1. a-Zn-Sn-Mg-O (cation ratio Zn:Sn:Mg = 58:31:11): r2SCAN+rVV10 (remark: a learned potential made the glass) electronic dielectric constant ε<sub>el</sub> 4.15, static dielectric constant (electronic + ionic) 14.3
2. a-Zr-La-Ti-Si-O (cation ratio Zr:La:Ti:Si = 53:26:12:9): r2SCAN+rVV10 (remark: a learned potential made the glass) electronic dielectric constant ε<sub>el</sub> 4.36, static dielectric constant (electronic + ionic) 23.7
3. a-(Sn<sub>0.77</sub>Ge<sub>0.23</sub>)O<sub>2</sub>: r2SCAN+rVV10 (remark: a learned potential made the glass) electronic dielectric constant ε<sub>el</sub> 4.13, static dielectric constant (electronic + ionic) 14.2
4. a-Si-B-Zn-O (cation ratio Si:B:Zn = 63:25:12): r2SCAN+rVV10 (remark: a learned potential made the glass; the cells have voids) electronic dielectric constant ε<sub>el</sub> 2.25, static dielectric constant (electronic + ionic) 4.78
5. a-Si<sub>31.2</sub>La<sub>10.4</sub>O<sub>19.3</sub>N<sub>39.1</sub>: r2SCAN+rVV10 (remark: a learned potential made the glass) electronic dielectric constant ε<sub>el</sub> 4.09, static dielectric constant (electronic + ionic) 13.3
6. a-Ti-Zn-Ba-Ta-O (cation ratio Ti:Zn:Ba:Ta = 45:31:15:9): r2SCAN+rVV10 (remark: a learned potential made the glass) electronic dielectric constant ε<sub>el</sub> 4.41, static dielectric constant (electronic + ionic) 20.8
7. a-Al-Ba-B-O (cation ratio Al:Ba:B = 55:35:10): r2SCAN+rVV10 (remark: a learned potential made the glass) electronic dielectric constant ε<sub>el</sub> 2.87, static dielectric constant (electronic + ionic) 9.86
8. a-HZO (Hf:Zr = 63:37): r2SCAN+rVV10 (remark: a learned potential made the glass) electronic dielectric constant ε<sub>el</sub> 4.52, static dielectric constant (electronic + ionic) 21.6
9. a-(Al<sub>0.92</sub>Sc<sub>0.08</sub>)<sub>2</sub>O<sub>3</sub>: r2SCAN+rVV10 (remark: a learned potential made the glass) electronic dielectric constant ε<sub>el</sub> 2.92, static dielectric constant (electronic + ionic) 8.81
10. a-(Zr<sub>0.66</sub>Ti<sub>0.34</sub>)O<sub>2</sub>: r2SCAN+rVV10 (remark: a learned potential made the glass) electronic dielectric constant ε<sub>el</sub> 4.95, static dielectric constant (electronic + ionic) 27.9
11. a-Si-B-P-O (cation ratio Si:B:P = 57:25:18): r2SCAN+rVV10 (remark: a learned potential made the glass) electronic dielectric constant ε<sub>el</sub> 2.17, static dielectric constant (electronic + ionic) 3.95
12. a-(Ti<sub>0.77</sub>Hf<sub>0.23</sub>)O<sub>2</sub>: r2SCAN+rVV10 (remark: a learned potential made the glass) electronic dielectric constant ε<sub>el</sub> 5.38, static dielectric constant (electronic + ionic) 31.2
13. a-Si<sub>22.9</sub>Al<sub>11.6</sub>Zr<sub>4.3</sub>O<sub>40.4</sub>N<sub>20.8</sub>: r2SCAN+rVV10 (remark: a learned potential made the glass) electronic dielectric constant ε<sub>el</sub> 3.30, static dielectric constant (electronic + ionic) 8.45
14. a-Si<sub>29.5</sub>N<sub>54.9</sub>Al<sub>15.6</sub>: r2SCAN+rVV10 (remark: a learned potential made the glass) electronic dielectric constant ε<sub>el</sub> 4.21, static dielectric constant (electronic + ionic) 10.1
15. amorphous germanium-arsenic-selenium (38 at.% Ge, 7 at.% As and 55 at.% Se): r2SCAN+rVV10 (remark: a learned potential made the glass) electronic dielectric constant ε<sub>el</sub> 9.34, static dielectric constant (electronic + ionic) 17.2
16. amorphous Ga95Mg5 oxide: r2SCAN+rVV10 (remark: a learned potential made the glass) electronic dielectric constant ε<sub>el</sub> 3.54, static dielectric constant (electronic + ionic) 11.1